With r²SCAN+rVV10, we obtain for AlS (R-3m) a formation energy of -0.99 eV/atom.

Calculations on the (110) facet of Sc-Pd-Al compound Sc$_6$Pd$_7$Al$_{16}$ (Fm$\bar{3}$m, No. 225) with r2SCAN meta-GGA yield a surface energy of 1.46 J/m2.

With r2SCAN meta-GGA, we obtain for Mn5Ir2 (C2/m) a mean energy of a set of vacancies of 1.88 eV.

With r2SCAN meta-GGA, we obtain for B2 MnNi an energy of the cheapest swap of two unlike atoms of 1.44 eV.